Computed values

[PET-OMat-S (machine-learned potential)] monoclinic indium germanate(110) surface, 10.6 Å thick: γ_surf = 0.77 J/m²
[DFT-r2SCAN] monoclinic gallium(III) oxide(100) surface, 18.2 Å thick (remark: doubtful: it includes the strain energy of another functional's geometry): γ_surf = 0.73 J/m²
[SevenNet-0 (machine-learned potential)] ZnO [F-43m], (110) surface, 9.8 Å film: γ_surf = 0.87 J/m²
[DFT (LDA)] rock-salt cesium chloride(001) surface, 6.9 Å thick (remark: doubtful: it includes the strain energy of another functional's geometry): γ_surf = 0.18 J/m²